We ran r2SCAN+U shifted to the HSE06 gap on CdCoF6 in No. 148 and found that its onset of direct absorption at 1 per μm is 3.79 eV, its computed onset above band gap is 0.11 eV, its onset of direct absorption at 10 per μm is 4.31 eV, its direct absorption at 589 nm is 0.00 per μm and its efficiency of an ideal solar cell 0.5 μm thick by direct absorption is 0.2 %.
We ran r2SCAN meta-GGA on Ba5GaAl5 in No. 187 and found that its field gradient Vzz (Ga) is -2.70 ×10²¹ V/m², its field gradient's asymmetry (Ga) is 0.00, its quadrupole coupling size (Ga) is 11.1 MHz and its highest NQR line (Ga) is 5.57 MHz.
When Nb2PS10 in No. 18 is calculated with HSE06 hybrid DFT, the computed band gap is 2.36 eV.
We ran r2SCAN shifted to the HSE06 gap on Zn3V2TeO10 in No. 14 and found that its onset of direct absorption at 1 per μm is 4.28 eV, its computed onset above band gap is 0.01 eV, its onset of direct absorption at 10 per μm is 4.60 eV, its direct absorption at 589 nm is 0.00 per μm and its efficiency of an ideal solar cell 0.5 μm thick by direct absorption is 0.0 %.
We ran r2SCAN meta-GGA on Hf6FeTe2 in No. 189 and found that its formation energy is -0.40 eV per atom.
We ran r2SCAN+U on TlFeAlF6 in No. 5 and found that its electron mass (along b) is 2.2 m_e, its electron mass (at 3° from [101]) is 2.3 m_e and its electron mass (at 10° from [10−1]) is 3.2 m_e.
We ran r2SCAN meta-GGA on Ta5W4Ru in No. 123 and found that its nearest neighbours (Ta–Ru) is 2.77 Å and its nearest neighbours (Ta–W) is 2.77 Å.
We ran r2SCAN meta-GGA on Ca8Mg2Au in No. 12 and found that its colour CIELAB (L*) is 85, its colour CIELAB (a*) is -1, its colour CIELAB (b*) is 10 and its colour CIELAB (C*) is 10.